Relaxed structures from a DFT study of interstitial F at the Ga core of the 30° Shockley partial in GaAs (F-43m)

They can include metastable forms and reference structures, such as a clean host or a free molecule. Learned potentials proposed many of the starting structures, and made any amorphous part.

The defect in the dipole's cell (As288FGa288, charge -1), relaxed in r2SCAN:
577
Lattice="21.4436 -19.6645 0.9696 20.3312 19.6645 -0.8532 0 0 16.0337" pbc="T T T"
As 12.495 9.41 -0.361
Ga 28.726 10.227 -0.285
As 17.195 6.133 -0.184
Ga 19.517 6.941 -0.151
Ga 26.451 6.932 -0.201
As 19.49 9.394 -0.163
As 26.428 9.386 -0.208
Ga 14.831 10.218 -0.234
Ga 21.808 10.206 -0.158
As 14.857 12.677 -0.206
Ga 24.118 13.476 -0.15
As 21.91 2.85 -0.071
Ga 17.26 3.683 -0.119
Ga 24.217 3.668 -0.098
As 24.144 6.12 -0.148
As 21.807 12.661 -0.122
Ga 17.189 13.491 -0.133
As 24.139 15.931 -0.076
Ga 22.024 0.398 0.045
As 17.253 15.945 -0.049
Ga 19.583 16.779 -0.021
As 12.969 -0.456 0.141
Ga 15.214 0.415 0.052
Ga 26.859 -2.856 0.235
Ga 12.987 -2.918 0.287
As 31.643 -3.583 0.392
Ga 10.732 -6.308 0.467
Ga 31.624 -6.062 0.494
As 10.757 -3.897 0.476
As 8.392 -7.003 0.599
Ga 6.102 -2.901 0.72
Ga 34.001 -2.798 0.857
As 6.142 -0.426 0.859
Ga 3.904 0.444 0.966
As 41.226 -0.423 1.097
Ga 38.933 0.414 1.154
As 4.223 2.886 1.203
As 34.164 -0.358 1.269
Ga 6.583 3.689 1.267
As 6.639 6.147 1.368
Ga 34.502 3.738 1.479
As 34.529 6.185 1.555
Ga 8.983 6.934 1.556
Ga 11.329 10.259 1.617
As 11.427 2.811 1.682
As 32.194 2.999 1.679
As 13.689 6.133 1.72
Ga 29.915 6.991 1.666
As 29.891 9.435 1.696
As 9.584 -0.62 1.763
Ga 13.743 3.677 1.797
As 27.622 6.134 1.792
Ga 16.017 6.947 1.805
As 16.002 9.403 1.784
As 22.962 9.388 1.843
Ga 18.328 10.214 1.838
Ga 25.273 10.199 1.804
As 25.264 12.652 1.836
As 18.43 2.857 1.91
As 25.376 2.855 1.913
Ga 20.742 3.67 1.919
Ga 27.674 3.676 1.853
As 20.677 6.122 1.863
Ga 22.99 6.935 1.855
As 18.341 12.67 1.873
Ga 20.662 13.488 1.892
As 23.218 -0.42 2.048
As 30.042 -0.405 1.953
Ga 25.52 0.402 2.008
As 20.712 15.943 1.975
Ga 23.027 16.775 1.957
As 16.276 -0.414 2.114
Ga 11.766 0.398 2.075
Ga 18.574 0.408 2.069
As 18.729 -16.788 2.2
Ga 21.039 -15.959 2.173
As 21.041 -3.686 2.19
Ga 16.407 -2.868 2.217
Ga 23.354 -2.871 2.191
As 21.118 -13.504 2.256
Ga 16.5 -12.673 2.312
Ga 23.432 -12.684 2.263
As 16.501 -10.221 2.336
As 23.451 -10.227 2.29
Ga 18.809 -9.408 2.29
Ga 25.774 -9.412 2.332
As 18.788 -6.954 2.274
As 25.768 -6.956 2.306
Ga 21.099 -6.139 2.257
As 14.115 -3.702 2.308
As 28.052 -3.676 2.283
Ga 30.374 -2.816 2.319
Ga 14.155 -6.158 2.353
Ga 28.093 -6.131 2.377
Ga 9.557 -3.009 2.407
Ga 32.172 0.657 2.373
As 30.45 -10.255 2.483
Ga 11.873 -9.429 2.474
As 11.857 -6.988 2.502
As 32.794 -6.931 2.534
Ga 7.235 -6.2 2.617
As 7.251 -3.755 2.67
Ga 7.496 0.416 2.746
Ga 35.137 -6.145 2.755
As 35.191 -3.689 2.839
Ga 37.548 -2.886 2.935
As 2.836 -0.425 2.974
Ga 0.55 0.42 3.033
As 37.791 -0.435 3.142
Ga 35.507 0.371 3.237
As 7.798 2.829 3.259
As 35.615 2.858 3.45
Ga 10.171 3.59 3.608
As 10.165 6.075 3.594
Ga 33.382 6.985 3.567
As 12.495 9.408 3.649
Ga 31.089 3.851 3.685
As 31.049 6.266 3.682
Ga 12.493 6.935 3.699
Ga 28.739 10.219 3.721
As 14.925 2.856 3.845
As 28.842 2.865 3.843
As 17.188 6.126 3.826
Ga 26.468 6.945 3.802
As 19.49 9.393 3.843
As 26.432 9.398 3.799
Ga 14.828 10.223 3.776
As 14.848 12.684 3.804
As 21.911 2.853 3.933
Ga 17.252 3.672 3.894
Ga 24.213 3.67 3.908
As 24.159 6.124 3.855
Ga 19.51 6.938 3.858
Ga 21.809 10.209 3.851
As 21.818 12.666 3.884
Ga 17.181 13.49 3.88
Ga 24.132 13.486 3.857
As 24.183 15.946 3.929
Ga 22.059 0.402 4.042
Ga 28.917 0.384 3.98
As 17.236 15.945 3.972
Ga 19.563 16.776 3.994
As 19.764 -0.418 4.063
As 26.629 -0.42 4.057
Ga 15.056 0.411 4.087
As 22.187 -16.783 4.17
Ga 17.578 -15.968 4.225
Ga 24.514 -15.952 4.183
As 17.575 -3.691 4.218
As 24.531 -3.691 4.219
Ga 19.876 -2.87 4.185
As 12.732 -0.434 4.198
As 17.643 -13.507 4.298
As 24.592 -13.497 4.269
Ga 19.951 -12.686 4.264
Ga 26.92 -12.683 4.332
As 19.965 -10.228 4.292
Ga 22.28 -9.412 4.29
As 15.326 -6.965 4.342
As 22.265 -6.956 4.271
Ga 17.628 -6.144 4.28
Ga 24.585 -6.144 4.295
Ga 12.94 -2.883 4.301
Ga 26.849 -2.864 4.252
As 13.046 -10.24 4.441
As 26.952 -10.221 4.351
Ga 15.347 -9.416 4.353
As 29.299 -6.93 4.408
As 31.661 -3.58 4.398
Ga 29.285 -9.403 4.459
Ga 10.668 -6.134 4.49
Ga 31.63 -6.061 4.5
As 10.635 -3.655 4.502
As 8.383 -6.994 4.606
Ga 6.17 -2.9 4.722
As 6.419 -0.436 4.817
Ga 34.043 -2.839 4.851
Ga 4.092 0.417 4.937
Ga 32.26 0.651 4.855
As 41.155 -0.425 5.126
Ga 38.866 0.415 5.199
As 4.252 2.874 5.2
As 34.385 -0.429 5.271
Ga 6.598 3.679 5.259
As 6.649 6.14 5.366
Ga 34.524 3.743 5.489
As 34.538 6.188 5.537
As 32.232 2.977 5.625
Ga 8.988 6.933 5.558
Ga 11.329 10.26 5.624
As 11.385 2.788 5.714
As 13.676 6.115 5.734
Ga 29.91 6.999 5.722
As 29.89 9.44 5.717
Ga 13.722 3.652 5.815
Ga 27.663 3.682 5.826
As 27.617 6.139 5.801
Ga 16.009 6.937 5.814
As 15.998 9.396 5.79
Ga 18.326 10.207 5.844
Ga 25.271 10.195 5.816
As 25.258 12.646 5.85
As 30.246 -0.348 5.949
As 18.435 2.857 5.916
As 25.367 2.854 5.917
Ga 20.747 3.67 5.927
As 20.679 6.122 5.867
Ga 22.992 6.933 5.857
As 22.96 9.386 5.851
As 18.345 12.662 5.877
Ga 20.665 13.486 5.896
Ga 18.592 0.408 6.041
Ga 25.482 0.401 6.048
As 20.72 15.942 5.973
Ga 23.035 16.78 5.951
As 16.301 -0.421 6.06
As 23.191 -0.424 6.075
As 18.719 -16.788 6.216
Ga 21.032 -15.957 6.184
As 21.038 -3.688 6.205
Ga 16.409 -2.873 6.21
Ga 23.349 -2.873 6.204
As 21.111 -13.501 6.257
Ga 16.506 -12.671 6.319
Ga 23.426 -12.677 6.269
As 16.503 -10.219 6.349
As 23.451 -10.22 6.298
Ga 18.809 -9.408 6.303
Ga 25.776 -9.405 6.343
As 18.785 -6.954 6.289
As 25.776 -6.946 6.314
Ga 14.16 -6.163 6.348
Ga 21.096 -6.141 6.269
As 14.117 -3.709 6.285
As 28.076 -3.657 6.288
Ga 30.404 -2.78 6.319
Ga 11.625 0.386 6.272
Ga 11.876 -9.439 6.444
As 11.861 -6.997 6.436
Ga 28.105 -6.118 6.384
As 30.452 -10.256 6.489
As 32.791 -6.93 6.545
Ga 7.228 -6.213 6.634
Ga 9.523 -3.007 6.628
As 7.225 -3.772 6.715
Ga 35.132 -6.145 6.775
As 35.178 -3.689 6.875
As 2.875 -0.417 6.912
Ga 7.351 0.437 6.948
Ga 37.528 -2.875 6.957
Ga 0.584 0.421 6.989
As 37.709 -0.419 7.198
As 9.516 -0.613 7.257
Ga 35.416 0.461 7.328
As 7.759 2.856 7.288
As 35.589 2.909 7.497
Ga 33.381 7.005 7.549
Ga 10.148 3.607 7.631
As 10.155 6.085 7.605
Ga 31.075 3.713 7.654
As 31.077 6.175 7.687
Ga 12.489 6.937 7.708
As 12.495 9.41 7.656
Ga 28.726 10.226 7.732
As 28.798 2.885 7.836
As 17.195 6.134 7.833
Ga 26.452 6.931 7.812
As 26.428 9.386 7.808
Ga 14.83 10.217 7.783
As 14.857 12.676 7.81
Ga 29.002 0.442 7.915
As 14.947 2.854 7.852
As 21.91 2.85 7.945
Ga 17.26 3.683 7.899
Ga 24.217 3.668 7.92
As 24.145 6.12 7.863
Ga 19.516 6.941 7.866
As 19.489 9.394 7.853
Ga 21.807 10.206 7.86
As 21.807 12.661 7.895
Ga 17.19 13.486 7.883
Ga 24.117 13.476 7.868
As 24.139 15.931 7.942
As 26.698 -0.41 8.034
As 17.256 15.938 7.966
Ga 19.585 16.778 7.996
As 19.721 -0.416 8.081
Ga 15.213 0.414 8.07
Ga 22.023 0.398 8.062
As 22.199 -16.784 8.167
Ga 17.565 -15.969 8.238
Ga 24.524 -15.954 8.18
As 17.559 -3.686 8.228
As 24.539 -3.685 8.225
Ga 19.863 -2.868 8.194
As 12.969 -0.456 8.159
As 17.657 -13.508 8.3
As 24.589 -13.499 8.269
Ga 19.958 -12.685 8.269
Ga 26.921 -12.693 8.333
As 19.969 -10.227 8.302
Ga 22.282 -9.409 8.299
As 22.271 -6.954 8.279
Ga 17.616 -6.141 8.291
Ga 24.59 -6.139 8.301
Ga 12.986 -2.918 8.306
Ga 26.86 -2.857 8.253
As 13.022 -10.21 8.447
As 26.952 -10.229 8.357
Ga 15.335 -9.416 8.364
As 15.31 -6.96 8.354
As 29.295 -6.935 8.418
As 31.645 -3.584 8.412
Ga 29.284 -9.408 8.466
Ga 10.732 -6.309 8.492
Ga 31.624 -6.062 8.511
As 10.757 -3.897 8.495
As 8.391 -7.004 8.612
Ga 6.101 -2.9 8.737
Ga 34.007 -2.804 8.875
As 6.142 -0.425 8.877
Ga 3.903 0.444 8.983
As 41.23 -0.425 9.113
Ga 38.939 0.411 9.173
As 4.221 2.886 9.22
As 34.171 -0.372 9.289
Ga 6.581 3.689 9.284
As 6.637 6.146 9.386
As 34.564 6.222 9.495
As 32.161 2.949 9.644
Ga 34.455 3.772 9.583
Ga 8.981 6.933 9.573
Ga 11.328 10.258 9.633
As 11.427 2.811 9.699
As 13.689 6.133 9.738
Ga 29.893 7.003 9.69
As 29.894 9.442 9.708
As 9.583 -0.62 9.783
Ga 13.742 3.677 9.814
As 27.611 6.128 9.802
Ga 16.018 6.947 9.822
As 16.002 9.403 9.801
Ga 25.275 10.198 9.822
As 18.431 2.857 9.927
As 25.38 2.855 9.927
Ga 20.744 3.67 9.937
Ga 27.685 3.668 9.882
As 20.678 6.122 9.879
Ga 22.992 6.934 9.871
As 22.963 9.387 9.86
Ga 18.328 10.213 9.855
As 18.341 12.668 9.891
As 25.264 12.651 9.852
Ga 20.661 13.487 9.91
As 30.032 -0.418 9.976
Ga 25.518 0.403 10.027
As 20.711 15.942 9.993
Ga 23.027 16.775 9.975
As 16.276 -0.415 10.13
As 23.216 -0.42 10.064
Ga 11.766 0.397 10.092
Ga 18.574 0.408 10.086
As 18.741 -16.789 10.212
Ga 21.045 -15.959 10.186
As 21.042 -3.684 10.207
Ga 16.407 -2.869 10.234
Ga 23.354 -2.87 10.208
As 21.106 -13.503 10.269
Ga 16.517 -12.66 10.307
Ga 23.423 -12.685 10.279
As 23.448 -10.229 10.306
Ga 18.809 -9.402 10.309
Ga 25.771 -9.415 10.349
As 25.765 -6.959 10.322
As 18.79 -6.95 10.291
Ga 21.1 -6.137 10.274
As 14.115 -3.705 10.324
As 28.048 -3.684 10.3
Ga 30.368 -2.824 10.336
As 16.505 -10.211 10.357
Ga 14.153 -6.161 10.373
Ga 28.09 -6.136 10.394
Ga 9.557 -3.01 10.426
Ga 32.167 0.637 10.387
As 30.449 -10.256 10.5
Ga 11.894 -9.456 10.514
As 11.862 -7.006 10.516
As 32.794 -6.933 10.551
Ga 7.236 -6.202 10.634
As 7.252 -3.756 10.687
Ga 35.137 -6.147 10.774
Ga 7.495 0.416 10.763
As 35.194 -3.694 10.859
Ga 37.555 -2.9 10.952
As 2.835 -0.424 10.992
Ga 0.55 0.421 11.051
As 37.808 -0.455 11.159
Ga 35.527 0.349 11.253
As 7.797 2.83 11.276
As 35.663 2.812 11.467
Ga 10.169 3.589 11.625
F 33.428 4.671 11.621
As 10.164 6.075 11.61
Ga 33.394 6.801 11.6
Ga 31.156 3.869 11.698
As 30.992 6.288 11.707
Ga 12.493 6.934 11.716
As 12.495 9.408 11.666
Ga 28.742 10.218 11.738
As 17.189 6.126 11.843
Ga 26.468 6.942 11.818
As 26.434 9.396 11.816
Ga 14.828 10.222 11.794
As 14.848 12.683 11.823
As 14.926 2.855 11.862
As 28.864 2.866 11.861
Ga 17.253 3.672 11.911
Ga 24.219 3.667 11.926
As 24.158 6.122 11.872
Ga 19.512 6.938 11.875
As 19.491 9.393 11.861
Ga 21.81 10.208 11.868
As 21.819 12.666 11.901
Ga 17.181 13.487 11.9
Ga 24.133 13.485 11.874
As 24.183 15.946 11.947
Ga 28.903 0.395 11.995
As 21.915 2.853 11.95
As 17.237 15.94 11.994
Ga 19.563 16.775 12.012
As 19.764 -0.418 12.08
As 26.623 -0.426 12.074
Ga 15.056 0.411 12.104
Ga 22.059 0.402 12.059
As 22.185 -16.782 12.189
Ga 17.592 -15.976 12.239
Ga 24.511 -15.952 12.201
As 17.575 -3.691 12.234
As 24.527 -3.694 12.236
Ga 19.876 -2.87 12.202
As 12.732 -0.435 12.215
As 17.627 -13.507 12.317
As 24.585 -13.497 12.285
Ga 19.935 -12.69 12.282
Ga 26.915 -12.683 12.348
As 19.964 -10.229 12.309
Ga 22.277 -9.414 12.306
As 22.263 -6.958 12.288
Ga 17.625 -6.145 12.297
Ga 24.583 -6.147 12.311
Ga 12.94 -2.885 12.317
Ga 26.845 -2.867 12.269
As 26.95 -10.222 12.368
Ga 15.314 -9.427 12.37
As 15.325 -6.971 12.358
As 29.298 -6.933 12.425
As 31.66 -3.583 12.415
As 13.05 -10.324 12.456
Ga 29.284 -9.404 12.476
Ga 10.675 -6.145 12.505
Ga 31.629 -6.062 12.516
As 10.637 -3.663 12.517
As 8.386 -6.995 12.621
Ga 6.171 -2.902 12.739
As 6.418 -0.437 12.834
Ga 34.044 -2.839 12.869
Ga 32.254 0.643 12.877
Ga 4.092 0.417 12.954
As 41.156 -0.425 13.145
Ga 38.867 0.417 13.216
As 4.25 2.874 13.218
As 34.386 -0.432 13.287
Ga 6.596 3.679 13.277
Ga 34.441 3.829 13.392
As 6.648 6.14 13.381
Ga 8.987 6.933 13.574
Ga 11.328 10.261 13.641
As 11.385 2.788 13.73
As 32.198 2.941 13.694
As 34.583 6.265 13.66
Ga 29.881 7.012 13.736
As 29.893 9.45 13.739
Ga 13.722 3.652 13.831
Ga 27.673 3.672 13.832
As 13.677 6.116 13.751
As 27.602 6.132 13.825
Ga 16.01 6.937 13.83
As 15.998 9.395 13.807
Ga 25.273 10.193 13.831
As 18.437 2.857 13.932
As 25.372 2.854 13.937
Ga 20.748 3.67 13.943
As 20.681 6.122 13.885
Ga 22.994 6.932 13.875
As 22.962 9.385 13.868
Ga 18.327 10.207 13.862
As 25.259 12.645 13.866
As 18.345 12.662 13.897
Ga 20.665 13.486 13.913
As 30.234 -0.361 13.959
As 20.72 15.942 13.991
Ga 23.035 16.78 13.968
As 16.301 -0.421 14.077
As 23.19 -0.423 14.092
Ga 18.592 0.408 14.057
Ga 25.48 0.402 14.063
As 18.721 -16.785 14.241
Ga 21.032 -15.956 14.207
As 21.039 -3.684 14.222
Ga 16.409 -2.874 14.226
Ga 23.35 -2.872 14.22
As 21.102 -13.5 14.277
Ga 23.419 -12.677 14.287
As 23.449 -10.221 14.315
Ga 18.815 -9.395 14.319
As 18.79 -6.944 14.305
As 25.773 -6.949 14.331
Ga 21.1 -6.136 14.286
As 14.118 -3.71 14.302
As 28.07 -3.664 14.304
Ga 30.395 -2.785 14.332
Ga 11.625 0.386 14.288
Ga 16.535 -12.64 14.362
As 16.512 -10.195 14.363
Ga 11.894 -9.459 14.431
Ga 25.774 -9.407 14.36
Ga 14.158 -6.165 14.36
Ga 28.101 -6.122 14.4
As 30.451 -10.256 14.506
As 11.865 -7.011 14.453
As 32.79 -6.93 14.562
Ga 7.231 -6.215 14.65
Ga 9.524 -3.008 14.641
As 7.226 -3.773 14.732
Ga 35.131 -6.143 14.794
As 35.176 -3.687 14.894
As 2.874 -0.417 14.93
Ga 37.526 -2.871 14.973
Ga 0.584 0.421 15.007
Ga 7.352 0.437 14.964
As 37.703 -0.413 15.214
As 9.517 -0.614 15.271
Ga 35.41 0.476 15.344
As 7.759 2.856 15.304
As 35.568 2.928 15.444
Ga 10.148 3.607 15.647
As 10.156 6.086 15.621
Ga 33.376 7.025 15.629
Ga 31.074 3.716 15.704
As 31.074 6.179 15.692
Ga 12.489 6.938 15.724
Ga 29.002 0.441 15.924
As 14.947 2.854 15.868
As 28.798 2.884 15.861
As 26.699 -0.41 16.049
As 19.722 -0.416 16.099
As 22.198 -16.783 16.189
Ga 24.523 -15.954 16.199
As 17.559 -3.684 16.246
As 24.539 -3.684 16.242
Ga 19.864 -2.867 16.212
Ga 17.552 -15.968 16.261
As 17.661 -13.506 16.338
As 24.59 -13.499 16.284
Ga 19.961 -12.685 16.299
Ga 26.922 -12.693 16.35
As 19.97 -10.226 16.318
Ga 22.283 -9.409 16.317
As 22.271 -6.953 16.296
Ga 17.616 -6.139 16.307
Ga 24.591 -6.138 16.319
As 26.952 -10.229 16.374
Ga 15.336 -9.412 16.378
As 15.311 -6.957 16.37
As 29.295 -6.934 16.434
As 13.019 -10.195 16.473
Ga 29.284 -9.407 16.483
